Simulation summary

crystal	space group	case	theory	remark	result
MoRuSi	F-43m, no. 216	-	GGA-PBEsol	-	lowest optical phonon frequency at Γ (imaginary shown as negative) 230.8 cm-1
AsTaBr8	P2/m, no. 10	-	PET-OMat-S+D3(BJ) (machine-learned potential)	-	lowest optical phonon frequency at Γ (imaginary shown as negative) -59.98 cm-1
CdHgS2	P-4m2, no. 115	strained +2.25% in shear between [110] and [001]	PBE+D3(BJ)	-	lowest optical phonon frequency at Γ (imaginary shown as negative) 30.36 cm-1
Ce2GaSb4As	I4mm	-	PET-OMat-S (machine-learned potential)	-	lowest optical phonon frequency at Γ (imaginary shown as negative) 45.73 cm-1
TiSiN	I4_1md, no. 109	-	MACE-MPA-0 (machine-learned potential)	-	lowest optical phonon frequency at Γ (imaginary shown as negative) -341.2 cm-1
MnP-type platinum silicide	-	-1% (001) biaxial strain	GGA-PBEsol	-	lowest optical phonon frequency at Γ (imaginary shown as negative) 22.31 cm-1
PbSnO2	-	sheet	GGA-PBE	-	lowest optical phonon frequency at Γ (imaginary shown as negative) 89.80 cm-1
B3Al5N8	Pm, no. 6	-	GGA-PBEsol	-	lowest optical phonon frequency at Γ (imaginary shown as negative) 151.1 cm-1; average high-frequency dielectric constant 4.879; directionally averaged long-wavelength refractive index 2.209
indium(III) nitride (InN)	-	-0.75% (0001) biaxial strain	PET-OMat-S+D3(BJ) (machine-learned potential)	-	lowest optical phonon frequency at Γ (imaginary shown as negative) 83.47 cm-1
Ni3Sn2Bi2	Cm, no. 8	-	MACE-MPA-0 (machine-learned potential)	-	lowest optical phonon frequency at Γ (imaginary shown as negative) 70.75 cm-1
PbTiSb2	R3m	-	GGA-PBE	-	lowest optical phonon frequency at Γ (imaginary shown as negative) 22.90 cm-1
rock-salt HfC	Fm-3m	-1% biaxial strain in the (001) plane	GGA-PBEsol	-	lowest optical phonon frequency at Γ (imaginary shown as negative) 435.1 cm-1
Ca2AgPb	Amm2	-	PET-MAD-S 1.6 (machine-learned potential)	-	lowest optical phonon frequency at Γ (imaginary shown as negative) 66.58 cm-1
TiTaMoSi6	P2, no. 3	-	SevenNet-l3i5 (machine-learned potential)	-	lowest optical phonon frequency at Γ (imaginary shown as negative) 106.7 cm-1
TiW2NbO8	Pmmm, no. 47	-	PET-OMat-S (machine-learned potential)	doubtful: it relaxed to a cell whose proportions differ from the given one's by over 8%	lowest optical phonon frequency at Γ (imaginary shown as negative) -259.7 cm-1
Be3TlPBi2	P-6m2, no. 187	-	PET-MAD-S 1.6 (machine-learned potential)	-	lowest optical phonon frequency at Γ (imaginary shown as negative) -236.0 cm-1
BaSnO2	P4mm, no. 99	-	optB88-vdW	-	lowest optical phonon frequency at Γ (imaginary shown as negative) 123.3 cm-1
Ga2SeS	P-6m2, no. 187	-	LDA	-	lowest optical phonon frequency at Γ (imaginary shown as negative) 29.22 cm-1
GeSi3	Pmc2_1, no. 26	-	LDA	-	lowest optical phonon frequency at Γ (imaginary shown as negative) 74.01 cm-1
TaNb2P3	Cm	-	PET-OMat-S+D3(BJ) (machine-learned potential)	-	lowest optical phonon frequency at Γ (imaginary shown as negative) 115.4 cm-1
AlIn3P4	P-43m	-	LDA	-	lowest optical phonon frequency at Γ (imaginary shown as negative) 64.15 cm-1
Li8PtO6	R-3, no. 148	pressurized to 5 GPa	GGA-PBEsol	-	lowest optical phonon frequency at Γ (imaginary shown as negative) 210.8 cm-1; average high-frequency dielectric constant 3.967; directionally averaged long-wavelength refractive index 1.992; optical birefringence (extraordinary minus ordinary) 0.036
Cs2HF	R-3m, no. 166	-	LDA	doubtful	lowest optical phonon frequency at Γ (imaginary shown as negative) 47.51 cm-1
RhCoAl2	P4/mmm, no. 123	+1.5% uniaxial strain parallel to [100]	MACE-MPA-0 (machine-learned potential)	-	lowest optical phonon frequency at Γ (imaginary shown as negative) 158.0 cm-1
SnSiO4	Cmmm, no. 65	-1% (010) biaxial strain	SevenNet-l3i5 (machine-learned potential)	-	lowest optical phonon frequency at Γ (imaginary shown as negative) 125.0 cm-1
dhcp copper	-	+1.5% uniaxial strain parallel to [11-20]	PET-OMat-S (machine-learned potential)	-	lowest optical phonon frequency at Γ (imaginary shown as negative) 72.51 cm-1
W2Mo	P-3m1, no. 164	+1.5% (0001) biaxial strain	GGA-PBEsol	-	lowest optical phonon frequency at Γ (imaginary shown as negative) 151.2 cm-1
AlSb	F-43m	+3% biaxial strain in the (001) plane	LDA	-	lowest optical phonon frequency at Γ (imaginary shown as negative) 302.0 cm-1
HfZrS2Se2	Pm, no. 6	-	LDA	-	lowest optical phonon frequency at Γ (imaginary shown as negative) 66.95 cm-1
2H-tungsten diselenide	-	-3.6% (0001) biaxial strain	r²SCAN+D3(BJ)-ATM	-	lowest optical phonon frequency at Γ (imaginary shown as negative) 20.97 cm-1
2H-ScCuO2	-	-	GGA-PBEsol	-	lowest optical phonon frequency at Γ (imaginary shown as negative) 50.26 cm-1; average high-frequency dielectric constant 6.104; directionally averaged long-wavelength refractive index 2.471; optical birefringence (extraordinary minus ordinary) -0.164
indium monoselenide (InSe)	-	2D sheet, both in-plane lattice constants changed by +1%	PET-OMat-S (machine-learned potential)	-	lowest optical phonon frequency at Γ (imaginary shown as negative) 62.12 cm-1